Calculated properties

Calculations on ordered W$_{0.75}$Mo$_{0.25}$O$_2$ (Imm2) with rev-vdW-DF2 yield a m$_h$* (harmonic average over directions) of 0.477 m_e. With DFT (PBE), we obtain for ordered Sc$_{0.5}$In$_{0.5}$N (R$\bar{3}$m) (+3% uniaxial strain along [0001], other dimensions held) a m$_h$* (harmonic average over directions) of 0.431 m_e, an E$_{strain}$ of 11.49 meV per atom and a uniaxial stress σ (positive in tension) of 10.13 GPa. With PBE+D3(BJ), we obtain for CdMgZn2Se4 (P-42m) a m$_h$* (harmonic average over directions) of 0.272 m_e. With DFT (PBEsol), we obtain for PbSc2ZrO6 (R32) (at 12 GPa) a m$_h$* (harmonic average over directions) of 1.985 m_e. Calculations on SnCl$_4$ (P2/c) with rVV10 (remark: doubtful) yield a m$_h$* (harmonic average over directions) of 1.479 m_e. Calculations on Pb$_2$HfZrO$_6$ (P4/mmm) with mBJ (remark: doubtful) yield a m$_h$* (harmonic average over directions) of 0.595 m_e. Calculations on CaSrTi$_2$O$_6$ (P4/mmm) with GLLB-SC (remark: doubtful) yield a m$_h$* (harmonic average over directions) of 1.403 m_e. With DFT (LDA), we obtain for Cu$_2$InGaO$_4$ (C2/m) (remark: doubtful) a m$_h$* (harmonic average over directions) of 2.807 m_e. With rVV10, we obtain for Y$_3$In$_5$N$_8$ (Cmm2) (-2.4% biaxial strain in the (001) plane) (remark: doubtful) a m$_h$* (harmonic average over directions) of 0.629 m_e. Calculations on CaZnSSe (P3m1) with DFT (LDA) yield a m$_h$* (harmonic average over directions) of 0.448 m_e. With DFT (PBEsol), we obtain for Na$_3$Ca$_2$Cl$_7$ (I4/mmm) a m$_h$* (harmonic average over directions) of 2.684 m_e. Calculations on MgZnSSe (P3m1) (-1.5% biaxial strain in the (0001) plane) with DFT (PBE) yield a m$_h$* (harmonic average over directions) of 0.525 m_e, an E$_{strain}$ of 3.583 meV per atom and an average in-plane normal stress (+ tensile, − compressive) of -1.584 GPa.